PBEsol on r2SCAN geometries predicts that Si diffusing by the vacancy mechanism in TiC [Fm$\bar{3}$m, No. 225] (substitutional on the Ti site, paired with V_Ti) (remark: not checked against measurements; an upper bound; a lower path may be missing; activation energies built on it missed their lab check) has a migration energy for three-dimensional diffusion of 4.97 eV and a maximum saddle-point energy of the dopant-moving jumps, with the lowest dopant–vacancy pair as zero of 4.02 eV. rev-vdW-DF2 predicts that P2 adsorbed on Ru/Si-terminated CsCl-type RuSi(110) has a total net Bader charge summed over the adsorbate atoms of -0.64 e, a change in work function due to adsorption of one adsorbate per 0.97 nm² of 0.02 eV and a highest harmonic vibrational frequency of the adsorbate of 321 cm^-1. transition-state theory on rev-vdW-DF2//r2SCAN+rVV10 predicts that the reaction RuCpEt(CO)2 → Ru(C5H5)Et(CO)* + CO* (RuCpEt(CO)2 = dicarbonyl(cyclopentadienyl)(ethyl)ruthenium) on pristine W(110) (A = 1.13 nm², P = 10 Pa) (remark: this method missed its lab check on sticking probabilities; a higher saddle may lie on the way; an unconfirmed saddle; with estimated vibrations) has a log10(net TOF / s⁻¹) at 150 °C, without competing reactions of 4.2, a log10(net TOF / s⁻¹) at 250 °C, without competing reactions of 4.1, a log10(net TOF / s⁻¹) at 350 °C, without competing reactions of 4.0 and a log10(net TOF / s⁻¹) at 450 °C, without competing reactions of 3.6. TASK on r2SCAN geometries gives GaAs (F-43m) at a substitutional Si doping level of 8.1×10²⁰ cm⁻³ (As-site dopant fraction x = 3.7%) (periodically doped with neutral impurities, r2SCAN cell parameters from before doping, excluding SOC) (remark: not checked against measurements) a doping-induced valence band edge shift (aligned at the host cores) of 0.141 eV, a retained spectral weight at the valence band maximum (VBM) of 94 %, a Si character of the VBM of 5.1 %, a CBM shift upon doping, with host-core alignment of 0.092 eV, a Bloch spectral weight of the CB edge of 93 % and a proportion of the CBM wavefunction residing on Si of 0.4 %. r2SCAN gives Cl substituting for C neighboring B substituting for C (ClC–BC) in 4H-SiC [P6$_3$mc, No. 186] (4H polytype, charge +2, Cs symmetry, atom: the defect's B, with 4 Si as neighbours) an Einstein wavenumber ν̃_E in the stiffest direction with the remaining atoms held fixed of 890 cm^-1, an Einstein wavenumber along the intermediate principal axis (all other atoms fixed) of 823 cm^-1 and a ν̃_E (softest axis, all other atoms fixed) of 730 cm^-1. PBEsol predicts that a cluster of 4 Mo atoms on a WS$_2$ monolayer (non-reacted adsorption configuration) (remark: the same calculation in r2SCAN+rVV10 missed its lab check; the flat form isn't level) has an energy of the heaped or upright form less the flat-lying form of -0.71 eV. r2SCAN+rVV10 predicts that the Se divacancy (both sites in one atomic plane) in a puckered GeSe monolayer in vacuum (remark: such values missed their lab check) has an ε(+1/+2) − E$_v$ of -0.49 eV, an E$_c$ − ε(+1/+2) of 2.10 eV, an absolute (+2/+1) transition level (vacuum level = 0) of -5.48 eV, an ε(-2/-1) − E$_v$ of 1.54 eV, an E$_c$ − ε(-2/-1) of 0.07 eV and an absolute (-1/-2) transition level (vacuum level = 0) of -3.45 eV. r2SCAN predicts that an interstitial H atom at the Σ5 (310)[001] symmetric tilt boundary of fluorite-structured NiSi$_2$ (most favorable segregation site, 1 solute per 0.92 nm²) has a shortest H–Ni interatomic distance involving the solute of 1.57 Å, a shortest H–Si interatomic distance involving the solute of 1.79 Å, a Bader charge of the H solute of -0.32 e and a Voronoi volume of the H solute of 11.0 Å³. CCSD(T)//ωB97X-D3(BJ) predicts that the gas-phase dissociative electron attachment e⁻ + V(O)Me → VO + CH3⁻ (remark: not checked against measurements; some of this molecule's thresholds have a large triples correction) has a 0 K thermochemical threshold energy of 2.32 eV. ωB97M-V//ωB97X-D3(BJ) predicts that gaseous Mg(vinyl)2 (name: divinylmagnesium) has a change in cation energy upon geometry optimization from the neutral structure of -0.45 eV. HSE06 on r2SCAN geometries gives an O atom (bonded to 1 In and 3 Zn; 3.78 Å from the defect) at an O vacancy holding two H (charge +2; as one H on metal and a hydroxyl; the missing O was bonded to 1 In and 3 Zn; nearest metals Zn at 1.9 Å, Zn at 2.2 Å, In at 2.3 Å, Zn at 2.8 Å and Zn at 3.1 Å) in amorphous In-Zn oxide (In:Zn = 1:5) (remark: such values missed their lab check; a learned potential made the glass) an oxygen-17 quadrupolar coupling C_Q of -2.80 MHz. RPBE//rev-vdW-DF2 predicts that IrF$_3$ [R$\bar{3}$c, No. 167] (remark: not checked against measurements) has a Δ$_f$G at T = 200 °C, harmonic, referenced to Ir(s) + F$_2$(g) at p(F$_2$) = 1 bar of -0.824 eV atom⁻¹, a Δ$_f$G at T = 300 °C, harmonic, referenced to Ir(s) + F$_2$(g) at p(F$_2$) = 1 bar of -0.761 eV atom⁻¹ and a Δ$_f$G at T = 400 °C, harmonic, referenced to Ir(s) + F$_2$(g) at p(F$_2$) = 1 bar of -0.698 eV atom⁻¹.